Calculations on an O atom (bonded to 2 In and 1 Ga; 3.38 Å from the defect) at an O vacancy (charge 0; the missing O was bonded to 1 In, 1 Ga and 1 Zn; nearest metals In at 1.6 Å, Ga at 1.7 Å, Zn at 2.2 Å, Zn at 3.0 Å and Ga at 3.6 Å) in amorphous form of InGaZnO$_4$ with HSE06 on r2SCAN geometries (remark: such values missed their lab check; a learned potential made the glass) yield a NQCC C_Q for ¹⁷O of 6.28 MHz.
Calculations on an O atom (bonded to 2 In and 2 Zn; 2.95 Å from the defect) at an O vacancy (charge 0; the missing O was bonded to 3 In and 1 Zn; nearest metals In at 1.7 Å, In at 2.1 Å, Zn at 2.4 Å, In at 2.7 Å and Zn at 3.1 Å) in amorphous mixed oxide of indium, gallium and zinc in the atomic proportions 4:2:3 with LAK on r2SCAN geometries (remark: such values missed their lab check; a learned potential made the glass; it may ionize in a larger cell) yield a NQCC C_Q for ¹⁷O of -3.27 MHz.
Calculations on an O atom (bonded to 3 In and 1 Zn; 2.68 Å from the defect) at interstitial H (charge -1; as a hydroxyl; nearest metals In at 2.3 Å, Zn at 2.4 Å, In at 2.6 Å, In at 2.7 Å and In at 3.4 Å) in amorphous mixed oxide of indium, gallium and zinc in the atomic proportions 4:1:1 with r2SCAN (remark: such values missed their lab check; a learned potential made the glass; it may ionize in a larger cell; metals trap two of the electrons, and in HSE06 such forms are almost never as stable as charge +1; includes a lasting rearrangement of the glass) yield a NQCC C_Q for ¹⁷O of 2.43 MHz and a η$_Q$ of 0.70.